According to HSE06, Nb2Al3 (space group P4/m) (cell parameters taken from Zr2Al3) has a computed band gap Eg of 0.00 eV.
At the HSE03+SOC level, Ta2GaC (space group R3m) shows a computed band gap Eg of 0.00 eV.
At the HSE06 level, Sr4TiSnO8 (space group C2/m) shows a computed band gap Eg of 5.01 eV.
According to PBEsol, BaAgAl6 (space group P4/mmm) has a computed band gap Eg of 0.00 eV.
According to HSE06, BaCu2Al (space group P63/mmc) has a computed band gap Eg of 0.00 eV.
According to HSE06, SrMgAsH (space group P3m1) has a computed band gap Eg of 2.32 eV.
At the HSE12s level, Ba2Au4ZnGaIn2 (space group C222) (+2% biaxial strain in (001), no Poisson relaxation) shows a computed band gap Eg of 0.00 eV.
According to LDA (VWN), ordered Hf0.75Zr0.25 (space group Cmmm) has a computed band gap Eg of 0.00 eV.
At the HSE06 level, Sr2BiO2 (space group I4/mmm) shows a computed band gap Eg of 0.00 eV.
At the r2SCAN+SOC level, Ca2TlInBr5Cl (space group P1) shows a computed band gap Eg of 3.58 eV.
According to PBEsol, Na3TaSe2Po2 (space group Fmm2) has a computed band gap Eg of 0.72 eV.
At the BEEF-vdW level, InAlSn2 (space group P4/mmm) shows a computed band gap Eg of 0.00 eV.
At the DD-r2SCANH level, Li2Na2ZrS3Se (space group P1) shows a computed band gap Eg of 4.49 eV.
At the evGW@r2SCAN level, Be2Cd2S3Se (space group P3m1) shows a computed band gap Eg of 2.55 eV.
According to HSE06, BaV2PdO8 (space group P-3) has a computed band gap Eg of 3.34 eV.
According to MN12-SX, Sr2BiNbO6 (space group R-3) (cell parameters taken from Ba2BiNbO6) has a computed band gap Eg of 3.48 eV.
According to optB88-vdW, Li2InGaSe4 (space group I-4) (at 4.5 GPa) has a computed band gap Eg of 1.92 eV.
According to HISS, Ti2N (space group Cmcm) has a computed band gap Eg of 0.00 eV.
At the HSE06 level, ordered GaP0.5Sb0.5 (space group I-42d) shows a computed band gap Eg of 1.57 eV.
At the PBEsol level, Fr2Ga2As2O (space group C2/m) shows a computed band gap Eg of 0.82 eV.
According to GAM, Ti2V2Pt (space group I4/mmm) has a computed band gap Eg of 0.00 eV.
According to PBEsol+DMFT, K2MnI5Br (space group I4mm) (on the lattice of Rb2MnI5Br) has a computed band gap Eg of 0.34 eV.
According to AM05, Na2PdF3Br (space group Amm2) (remark: doubtful: the gap is so narrow that the bands may be crossed or inverted) has a computed band gap Eg of 0.09 eV.
According to HSE06, LiAg2NbSe2S2 (space group P2) has a computed band gap Eg of 2.23 eV.